Computed values

| crystal | system | functional | remark | result |
|---|---|---|---|---|
| isolated slab with 6 metal-atom layers built from bulk ferroelectric Pca21 ZrO<sub>2</sub> in the (001) orientation | polar axis c, with 4 H2O taken up on each face per 27 Å² cell, faces named by its polarization as cut | HSE06 on r2SCAN+rVV10 geometries | not checked against measurements; the film left that phase as it relaxed, and what it became depends on the search; some molecules are loosely bound and turn easily; sensitive to the arrangement of H | vacuum level difference between the polar faces (positive minus negative) -1.54 eV |
| gas-phase dissociative ionization e⁻ + Mo(CO)(PMe3) → Mo(CO) + PMe3⁺ + 2 e⁻ | - | r2SCAN-D4//ωB97X-D3(BJ) | not checked against measurements | 0 K thermochemical threshold energy 9.19 eV |
| porous OSG low-k dielectric (SiCOH) with Si:CH3 = 3:2 (represented by Si<sub>27</sub>C<sub>18</sub>O<sub>45</sub>H<sub>54</sub>) | one CO2 molecule, at one cell's bottleneck, centred 2.5 Å from the nearest atom of the undisturbed glass, closest contact O to H 2.64 Å, at the transition state | r2SCAN+rVV10 | the glass is a bond-switching model; one of the path's saddles is unconfirmed, so the barrier may be too low | 7th largest harmonic wavenumber of the guest species with the host immobilized 40 cm⁻¹; 8th largest harmonic wavenumber of the guest species with the host immobilized 30 cm⁻¹ |
| gaseous CoH(CO)3 | name: tricarbonylhydridocobalt | ωB97X-D3(BJ) | - | Hirshfeld charge on Co -0.05 e; Hirshfeld charge on H -0.05 e; Hirshfeld charge per carbonyl ligand 0.02 e |
| amorphous In-Ga-Zn oxide (In:Ga:Zn = 3:1:2) | O atom (bonded to 1 In, 2 Ga and 1 Zn; 3.51 Å from the defect) at an O vacancy holding two H (charge +2; as one H on metal and a hydroxyl; the missing O was bonded to 2 In and 1 Ga; nearest metals In at 2.1 Å, In at 2.4 Å, Ga at 2.4 Å, Ga at 3.2 Å and Zn at 3.5 Å) | r²SCAN | such values missed their lab check; a learned potential made the glass | ¹⁷O quadrupole coupling constant (C_Q) -2.31 MHz; η<sub>Q</sub> 0.45 |
| TiO<sub>2</sub> (anatase, 8 f.u. cell, 3 Ge in place of Ti) | one quasi-random cell, stress-free, space group P2, the ideal anatase cell's axes a ≤ b, single domain at 0 K and fixed strain | LDA | the same calculation in r2SCAN+rVV10 missed its lab check | average static dielectric constant 23.5; static ε<sub>r</sub> (E ∥ a) 25.4; static permittivity ε<sub>b</sub> 25.4; static k value in the c direction 19.8 |
| a-InGaZnO<sub>4</sub> model prepared by cooling at 3 K/ps | Zn atom (with a share of the trapped electrons; neighbours O at 2.06 and 2.08 Å; nearest metal Zn at 2.53 Å; 1.34 Å from the defect) at an O vacancy holding one H (charge -1; as H on metal; the missing O was bonded to 2 Ga and 2 Zn; nearest metals Zn at 1.3 Å, Zn at 1.6 Å, Ga at 2.3 Å, In at 2.8 Å and Ga at 3.2 Å) | r2SCAN ΔSCF | not checked against measurements; a learned potential made the glass; it may ionize in a larger cell; metals trap two of the electrons, and in HSE06 such forms are almost never as stable as charge +1; without the cell's charged background, about 0.2 eV higher per unit of positive charge | Zn 2p XPS binding energy shift vs. the mean over Zn atoms in the defect-free film 0.01 eV |
| N DB with two Si back bonds near the Si<sub>3</sub>N<sub>4</sub>/Al<sub>0.25</sub>Ga<sub>0.75</sub>N interfaces on the polar faces | 3.3 Å into the amorphous Si3N4 from interface 2, the N face, (000-1), of Al0.25Ga0.75N against Si3N4, total charge 0, reaction: N• + H2 → N-H + H | HISS | one path at one site in one model; the released atom ends up bonded, not free; an end point may not be fully relaxed; more than one step, with one saddle converged; the reactants have a lower arrangement; not checked against measurements | E<sub>a</sub>,fwd 0.59 eV |